Computed values

Formula; Symmetry; Theory; Result
lanthanum indium bromide LaInBr4; Pmc21, no. 26; DFT-HSE06; calculated band gap Eg 2.95 eV
defect chalcopyrite MgGa2Se4; -; rev-vdW-DF2; volume per atom 25.5 Å³/atom
HgGeTeO6; P312; DFT-r2SCAN; "density 7.40 g/cm3; E_hull (compound itself excluded from the hull) -31 meV atom⁻¹; energy of cohesion 3.80 eV per atom"
NaP; P212121; LAK; calculated band gap Eg 1.41 eV
yttrium palladium antimonide YPd2Sb; Fm-3m, no. 225; DFT-r2SCAN; volume per atom 19.4 Å³/atom
zinc-blende CdTe; -; HSE06 with spin-orbit coupling; Eg^dir − Eg (HSE06+SOC) 0.00 eV
CuAu-I-type MnIr; -; DFT-PBE; K0 236 GPa
cesium sodium selenide Cs5NaSe3; Amm2, no. 38; G0W0@r2SCAN, before the exciton; calculated QP gap Eg (G₀W₀, no e–h interaction) 3.68 eV